Calculations on a (010)-cut slab of La3RuSn intermetallic (about 7 Å thick (on the ordered crystal's own axes), with Ce for the outermost La) with GGA-PBEsol yield a work function of 2.66 eV.
With HISS, we obtain for N substituting for S (site 3 of 5) in NbW3S5Te3 [P3m1] (1 in 15) (remark: doubtful) a density of states within about 0.4 eV of the Fermi level of 0.274 states/eV per atom.
With GGA-PBEsol, we obtain for substitutional Ag on the In site in ScRhCoIn intermetallic [F-43m] (1 in 8) a density of states within about 0.4 eV of the Fermi level of 0.611 states/eV per atom.
With rev-vdW-DF2, we obtain for a neutral Se interstitial in thallium arsenic selenide [R3m] (28-atom cell, from the pure elements) (remark: doubtful: it includes the strain energy of another functional's geometry) a defect formation energy of 0.57 eV.
With GGA-PBEsol, we obtain for Ti substituting for Pd (site 2 of 2) in TiAl3-type Pd3In [I4/mmm] (1 in 24) a substitution energy of -0.62 eV.
With HISS, we obtain for Ba2RuIrGa6 intermetallic [Fm-3m] a density of states within about 0.4 eV of the Fermi level of 0.308 states/eV per atom.
Calculations on substitutional Cd on the Al site in Sr3Al2As4 (strontium aluminum arsenide) [C2/c] (1 in 8) with GGA-PBEsol yield a calculated widest gap near the Fermi level of 1.019 eV and a calculated gap between filled and empty levels of 0.000 eV.
With r²SCAN+D3(BJ), we obtain for Cd substituting for Sc in ScCu2InO4 [C2/m] (1 in 4) a net spin moment of the cell of 1 μB and a largest spin moment on one atom of 0.163 μB.